bare GaAs(110), reaction WF6 → WF5* + F* (dissociative adsorption), 1.35 nm² cell / transition-state theory on r2SCAN+rVV10 (remark: this method missed its lab check on barriers) / common logarithm of the barrier-crossing frequency per free site, in s⁻¹, from the gas at 1 Torr and 100 °C: -1.3 / common logarithm of the barrier-crossing frequency per free site, in s⁻¹, from the gas at 1 Torr and 200 °C: -0.8 / common logarithm of the barrier-crossing frequency per free site, in s⁻¹, from the gas at 1 Torr and 300 °C: -0.5 / common logarithm of the barrier-crossing frequency per free site, in s⁻¹, from the gas at 1 Torr and 400 °C: -0.2 / log10 of the rate constant in s⁻¹ from the adsorbed state at 100 °C: 4.2 / log10 of the rate constant in s⁻¹ from the adsorbed state at 200 °C: 6.0